Calculated properties

Q: What does PET-MAD-S 1.6 (machine-learned potential) give for ZrIrNiSn [R3m] (+2.4% uniaxial strain along [11-20])?
A: The elastic strain energy is 1.868 meV atom⁻¹ and the stress along the uniaxial loading direction (positive for tension) is 1.762 GPa.

Task: estimate the HSE result for Cu₂Ga₂Sn [P3̄m1].
Answer: electronic density of states near the Fermi level (within about 0.2 eV) 0.269 states/eV per atom

Task: estimate the GGA-PBEsol result for CeNiMg₃Al [Cmcm].
Answer: formation energy per atom -0.1 eV/atom

Task: estimate the PET-OMat-S (machine-learned potential) result for La₂Ir₃RhGe₄ [P4̄m2] (5 GPa).
Answer: V/N 18 Å³ per atom

Q: What does HISS+SOC give for Nb₆NiPt [Pm3̄]?
A: The V/N is 17 Å³ per atom.

Task: estimate the MS2 result for Ti₃W₂Rh [I4/mmm] (ordered, space group I4/mmm, 67% unlike pairs).
Answer: electronic density of states near the Fermi level (within about 0.4 eV) 0.924 states/eV per atom

Q: What does HSE06+D3 give for C2H6Hg [P21/c] (+2.25% shear strain between [001] and [010])?
A: The electron effective mass m* is 0.96 m₀.

Task: estimate the GGA-PBEsol result for NiSiP₂ [P4̄m2] (remark: without LO-TO splitting).
Answer: highest phonon wavenumber at q = 0 (without LO–TO splitting) 528 cm-1

Q: What does mBEEF give for NbVInC [P3̄m1]?
A: The formation energy per atom is -0.4 eV/atom.

Q: What does rev-vdW-DF2 give for Ga₂TeS [R3m] (-3% uniaxial strain parallel to [11̄00]) (remark: doubtful)?
A: The harmonic average of the effective mass of holes over crystal directions is 0.268 m₀.

Q: What does GGA-PBEsol give for RbKSrCr2O8 [R3m] (+4.5% biaxial strain in the (0001) plane) (remark: doubtful)?
A: The harmonic average of the effective mass of holes over crystal directions is 3.379 m₀.

Task: estimate the MS2 result for V₂Cu [P3̄m1].
Answer: electronic density of states near the Fermi level (within about 0.2 eV) 1.189 states/eV per atom

Q: What does r²SCAN+D3(BJ) give for C₈H₁₂N₄ [P1̄] (+1.2% uniaxial strain parallel to [001])?
A: The calculated electronic band gap is 3.4 eV.

Q: What does r²SCAN give for Ca3NbN3 [Cmcm] (remark: doubtful)?
A: The harmonic average of the effective mass of holes over crystal directions is 0.500 m₀.

Task: estimate the r²SCAN result for FeNi9Pd2 [P4/mmm].
Answer: mass density 9.617 g/cm3, mean nearest-neighbor separation 2.499 Å, lattice parameter a 3.580 Å, unit-cell parameter c 10.74 Å and average distance from the Pd site to its 12 nearest neighbors 2.554 Å

Q: What does rSCAN give for Cu₄Cd₃SnBi₄ [P4̄3m] (remark: doubtful: it includes the strain energy of another functional's geometry)?
A: The formation energy per atom is 0.1 eV/atom.